Simulation summary

When Mg2IrZnO6 (R3) (+3% shear strain between [11-20] and [0001]) is calculated with optB88-vdW, the density of states within about 0.2 eV of the Fermi energy is 0.709 states/eV per atom. When ordered PtSi0.25Ge0.75 (Pm) (+2% biaxial strain in the (100) plane) is calculated with revTPSS, the density of states within about 0.2 eV of the Fermi energy is 0.292 states/eV per atom. When Hf2CSb (P63/mmc) is calculated with GGA-PBEsol, the density of states within about 0.2 eV of the Fermi energy is 0.454 states/eV per atom. When HfTe2 (P63mc) is calculated with r²SCAN, the density of states within about 0.2 eV of the Fermi energy is 0.189 states/eV per atom.